Simulation summary

a collision-limit estimate on ωB97M(2)//PBE0-D3(BJ) run on gas-phase reaction PH2(nPr) → PH2 + nPr (remark: not checked against measurements) finished: maximum possible log10 k∞ at 200 °C, k∞ in s⁻¹ = -13.8, maximum possible log10 k∞ at 300 °C, k∞ in s⁻¹ = -8.0, maximum possible log10 k∞ at 400 °C, k∞ in s⁻¹ = -4.0
rev-vdW-DF2 run on reaction AlCpCl2* → AlCl2* + (Cp)* on Al-terminated Al3Ta(110) (remark: this method missed its lab check; the saddle has no imaginary mode on a rigid slab) finished: activation energy from the adsorbed reactant = 0.62 eV, transition-state level on the energy profile, with the gas-phase reactant as zero = -1.84 eV
B2GP-PLYP-D3(BJ)//ωB97X-D3(BJ) run on dissociative attachment (e + TeO → Te⁻ + O, gas phase) (remark: not checked against measurements) finished: minimum energy thermochemically required for the reaction at 0 K = 1.88 eV
hybrid DFT (HSE06) run on 1T-HfS2 (space group P-3m1), Zn on Hf's site finished: transition level ε(2−/0) measured from the VBM = 0.58 eV, transition level ε(2−/0) measured down from the CBM = 1.25 eV
HSE06 on r2SCAN geometries run on Si-doped InGaZnO₄ (R3m, 11.1% of In sites substituted, 1.4×10²¹ cm⁻³), crystal with Ga and Zn in separate layers, periodic array of neutral dopants, at the undoped r2SCAN lattice, no spin-orbit coupling (remark: not checked against measurements) finished: Fermi level relative to the conduction band minimum = 1.358 eV
DFT (r2SCAN) run on amorphous In-Ga-Zn oxide (In:Ga:Zn = 1:2:1), In atom (bonded to 5 O; 2.94 Å from the defect) at an O vacancy (charge +2; the missing O was bonded to 2 In and 1 Ga; nearest metals Ga at 2.0 Å, In at 2.0 Å, In at 2.9 Å, In at 3.4 Å and Ga at 3.5 Å) (remark: such values missed their lab check, which had only other elements; a learned potential made the glass; includes a lasting rearrangement of the glass; the sign means little, as η is near 1) finished: ¹¹⁵In C_Q = 131 MHz, quadrupolar asymmetry parameter η_Q = 0.93
r2SCAN+rVV10//rev-vdW-DF2 run on CN-covered Al/Rh-terminated RhAl(110), 1.01 nm² cell (remark: not checked against measurements; the surface itself rearranges; lies above a mixture of thinner and denser layers in rev-vdW-DF2; may be far too high, as forms that rebuild the surface were set aside) finished: average formation energy per adsorbate at a coverage of 9.9 nm⁻², relative to gas-phase CH₄, NH₃ and H₂ = 3.27 eV
rev-vdW-DF2 run on NH₂ overlayer on Ru(101̄5), 1.35 nm² cell finished: WF at 0.7 per nm² = 4.59 eV, mean Bader charge per adsorbate at 0.7 per nm² = -0.34 e, WF at 3.0 per nm² = 3.73 eV, mean Bader charge per adsorbate at 3.0 per nm² = -0.35 e, WF at 5.9 per nm² = 2.90 eV, mean Bader charge per adsorbate at 5.9 per nm² = -0.36 e
PBE0-D3(BJ)/SMD//B3LYP-D4 run on Zn–O bond scission in Zn(OH)(H₂O)₂–OZn(OH)(H₂O)₂ by the H₂PO₄⁻ ion in water (cluster model of In-, Ga-, Zn- or Sn-based oxides like IGZO or ITO), 3 further explicit waters, etchant at 1 mol/L, a path on which the metal first binds the new group (remark: this method missed its lab check; no saddle was found, so a constrained structure stands in for it; includes the metal's uptake of water; the metal may hold too few waters; forms with a further bridge, which can be much lower, were left out) finished: Gibbs energy at 25 °C of the second transition state, where the zinc–oxygen bond forms, referenced to infinitely separated reactants = -20.8 kJ mol⁻¹
DLPNO-CCSD(T)/CBS//B3LYP-D4 plus ωB97M-V/SMD solvation run on aqueous-phase Si–Si bond scission by water (aided by NH₃) in the Si(SiH₃)F₂-SiH₃ cluster model of Si, 3 further explicit waters, etchant at 1 mol/L, associative path (remark: this method missed its lab check) finished: ΔG‡ at 25 °C (maximum rise in G from the reactants or any prior minimum) = 47.6 kJ mol⁻¹, log10 of the Eyring rate constant per bond (s⁻¹) at 25 °C and 1 M etchant = 4.4
scalar-relativistic r2SCAN run on pair of neutral Ne and In atoms in vacuum, lowest electronic state found, spin-unrestricted finished: 2M_S at R = 0.5 Å = 1, 2M_S at R = 0.6 Å = 1, 2M_S at R = 0.7 Å = 1, 2M_S at R = 0.8 Å = 1, 2M_S at R = 0.9 Å = 3, 2M_S at R = 1 Å = 3
ωB97M-V//ωB97X-D3(BJ) run on the gas-phase dissociative electron attachment e⁻ + SnH3(vinyl) → SnH3 + C2H3⁻ (remark: not checked against measurements) finished: minimum energy thermochemically required for the reaction at 0 K = 2.52 eV
HISS run on V_O–2H complex near the interface of a-HfO₂ on a-InGaZn₄O₇, 0.9 Å into the amorphous InGaZn4O7 from interface 2 (remark: one site in one model; a nearby site is lower; a lower state of another sort isn't counted; a lower structure may be missing; the passivant doesn't stay bonded at the defect; not checked against measurements) finished: reaction energy for defect passivation using H₂ molecules as source or sink of atoms, Fermi level at the middle of the amorphous InGaZn₄O₇ band gap (exothermic negative) = -3.65 eV
RPBE//r2SCAN+rVV10 run on H/Si(001)-(2×1) surface, reaction SnCl2(g) + H* → SnHCl2* (insertion in a surface bond) at a surface Ge atom next to Ge, 2.36 nm² cell (remark: not checked against measurements) finished: energy of adsorption of the unreacted species (exothermic taken as negative) = 0.30 eV, relative energy of the product (non-interacting reactants taken as zero) = 0.10 eV
rev-vdW-DF2 on r2SCAN+rVV10 geometries run on a-SiCN:H with 39 at.% H (modeled as Si₃₆N₂₂C₂₈H₅₄), one HF molecule, at one cell's bottleneck, in a ring of 13 Si, 10 C and 3 N atoms, centred 2 Å from the nearest atom of the undisturbed glass, closest contact H to H 1.58 Å (remark: not checked against measurements; the glass is a bond-switching model; for the intact gas, which may also react with the glass) finished: overall permeation barrier along the optimal minimum-energy path (MEP) through the glass, referenced to the isolated gas species = 0.12 eV, migration barrier from the lowest-energy site to the highest saddle point on the most favorable path through the glass = 0.86 eV
transition-state theory on r2SCAN+rVV10 run on Si(111) with one H on each top Si atom, etch step (*Si)SiF3 + HF(g) + HF(g) → *SiH + HF(g) + SiF4(g) (HF breaking the last Si-Si back bond, with a second HF as the proton's relay; once the site has reacted with 2 HF), 1.15 nm² cell (remark: this method missed its lab check on barriers) finished: common logarithm of the elementary-step rate constant in s⁻¹ at 25 °C, referenced to the adsorbed state = -13.7, common logarithm of the elementary-step rate constant in s⁻¹ at 250 °C, referenced to the adsorbed state = -2.7, common logarithm of the elementary-step rate constant in s⁻¹ at 600 °C, referenced to the adsorbed state = 3.2
CCSD(T)//PBE0-D3(BJ) run on gas-phase reaction Sn(iPrCp)2 → Sn(iPrCp) + iPrCp (remark: not checked against measurements) finished: DH_298 (bond dissociation enthalpy) = 279.0 kJ mol⁻¹
r2SCAN+rVV10//rev-vdW-DF2 run on reaction H2* + Br* → HBr* + H* on Al-terminated γ-TiAl(110) (remark: not checked against measurements; the slab's lower magnetic state isn't used) finished: reaction energy for separately adsorbed reactants and products = 0.60 eV
PBE0-D3(BJ)//ωB97X-D3(BJ) run on gas-phase ion-pair formation e⁻ + TaCl3(OtBu) → TaCl3⁻ + OtBu⁺ (rearranged) + e⁻ (remark: not checked against measurements; a ground state's spin is unsure) finished: minimum energy thermochemically required for the reaction at 0 K = 9.14 eV
DFT (r2SCAN) run on amorphous In-Ga-Zn oxide (In:Ga:Zn = 1:1:4), Zn atom (bonded to 4 O; 3.27 Å from the defect) at an O vacancy holding one H (charge +1; as H on metal; the missing O was bonded to 1 Ga and 2 Zn; nearest metals Zn at 1.9 Å, Ga at 1.9 Å, Zn at 2.3 Å, Zn at 3.5 Å and In at 3.6 Å) (remark: not checked against measurements; a learned potential made the glass; without the cell's charged background, about 0.2 eV higher per unit of positive charge; with the core hole its sign may differ) finished: initial-state Zn 1s core-level binding energy shift relative to the Zn average in the defect-free film = -0.18 eV, initial-state contribution to the Zn 1s binding energy shift, referenced to the same atom with no defect present = -0.03 eV
DFT (r2SCAN) run on regular Si-Si bond with added H near the interface of SiO2 on Si(001), 0.2 Å into the amorphous SiO2 from interface 2 (remark: one site in one model; the passivant doesn't stay bonded at the defect; not checked against measurements) finished: binding energy relative to an isolated H atom with the Fermi level at the Si conduction band minimum (positive = bound) = 1.49 eV
ωB97M-V//ωB97X-D3(BJ) run on dissociation of an isolated MoBr₂(CO)₄ molecule into MoBr(CO)₄ and Br⁻ upon capture of a free electron (remark: not checked against measurements) finished: minimum energy thermochemically required for the reaction at 0 K = -0.58 eV
CCSD(T)//ωB97X-D3(BJ) run on the gas-phase dissociative ionization e⁻ + SiHMeCl2 → SiHCl2 + CH3⁺ + 2 e⁻ (remark: not checked against measurements) finished: minimum energy thermochemically required for the reaction at 0 K = 13.77 eV
PBE0-D3(BJ) run on gas-phase reaction Fe(C6H6)(dmbd) → Fe(dmbd) + C6H6, dmbd: 2,3-dimethylbutadiene (remark: not checked against measurements) finished: DH_298 (bond dissociation enthalpy) = 157.1 kJ mol⁻¹, entropy of reaction at 298 K and 1 bar = 213 J/(mol K)